With HISS+SOC, we obtain for the (100) surface plane of tetragonal CuNi₂Hf [I4/mmm, #139] (5.6 Å thick film) a calculated band gap of 0.00 eV.
Calculations on a 2D sheet of trigonal ordered InTe₀.₅Se₀.₅ [P3̄m1, #164] (layer number N = 1) with evGW0@r2SCAN yield a calculated band gap of 2.68 eV.
Calculations on the (10-10) surface of Ca2Mg3Ag [P63/mmc] (10.5 Å film) with LDA yield a calculated band gap of 0.00 eV.
Calculations on the (110) surface plane of tetragonal MgSrBa₂ [P4/mmm, #123] (18.3 Å thick film) with HSE yield a calculated band gap of 0.00 eV.
With r2SCAN+SOC, we obtain for the (11-20) surface of PtAu3 [R-3m] (4.3 Å film) a calculated band gap of 0.00 eV.
Calculations on the (110) surface of PdNiSb [F-43m] (4.1 Å film) with r²SCAN yield a calculated band gap of 0.00 eV.
With r2SCAN+rVV10, we obtain for the (101̄0) surface plane of hexagonal Ni₄Zr₃Si₂ [P6̄2m, #189] (10.9 Å thick film) a calculated band gap of 0.00 eV.
With OFR2, we obtain for cubic Pd₃V [Pm3̄m, #221] a calculated band gap of 0.00 eV.
Calculations on monoclinic Zr₂HfCa₃N₆ [C2/m, #12] with HSEsol yield a calculated band gap of 1.34 eV.
Calculations on tetragonal Al₂Ir₂La [P4/nmm, #129] with HSE yield a calculated band gap of 0.00 eV.
With GGA-PBEsol, we obtain for the (110) surface plane of orthorhombic AuBa₃ [Cmcm, #63] (4.2 Å thick film) a calculated band gap of 0.00 eV.
Calculations on trigonal Bi₂La₃S [P3̄m1, #164] with LDA yield a calculated band gap of 0.00 eV.
With HSE, we obtain for the (10-10) surface of Pd6SnSb2 [P-62m] (19.3 Å film) a calculated band gap of 0.00 eV.
With r2SCAN+D3(BJ), we obtain for rhombohedral TaHf₂Se₆ [R3̄, #148] a calculated band gap of 0.00 eV.
Calculations on Nb6Ag3Hg [Amm2] with HSE yield a calculated band gap of 0.00 eV.
Calculations on the (100) surface plane of tetragonal WSi₂C₃ [I4̄m2, #119] (6.2 Å thick film) with r²SCAN (remark: doubtful: the gap is so narrow that the bands may be crossed or inverted) yield a calculated band gap of 0.02 eV.
With optB88-vdW, we obtain for a 2D sheet of monoclinic ordered Hf₀.₆Zr₀.₄S₀.₂Se₁.₈ [Cm, #8] (2-layer) a calculated band gap of 0.54 eV.
Calculations on the (110) surface of Al2O3 [C2/c] (9.3 Å film) with HSE yield a calculated band gap of 5.52 eV. Experimentally, bulk Al2O3 (α, corundum, R-3c) has a band gap of 8.75 eV.
With GW (G0W0 from r2SCAN), we obtain for orthorhombic RhAuGeSe₄ [Imma, #74] (remark: doubtful) a calculated band gap of 0.67 eV.
Calculations on a 2D sheet of monoclinic Pt₃SnS₈ [P2/m, #10] (layer number N = 1) with LDA yield a calculated band gap of 1.38 eV.
Calculations on the (010) surface plane of orthorhombic Pd₂YbSi [Pnma, #62] (3.4 Å thick film) with optPBE-vdW (remark: 4f levels left out) yield a calculated band gap of 0.00 eV.
With HSE12, we obtain for the (0001) surface plane of rhombohedral Cu₃Au₂ [R3̄m, #166] (14.3 Å thick film) a calculated band gap of 0.00 eV.
Calculations on the (001) surface plane of tetragonal Ni₄Mg₂C [I4₁/amd, #141] (16.8 Å thick film) with BLYP yield a calculated band gap of 0.00 eV.
With HSE, we obtain for a (101) film of NbPd (about 9 Å thick ({111} on the underlying cubic axes)) a calculated band gap of 0.00 eV.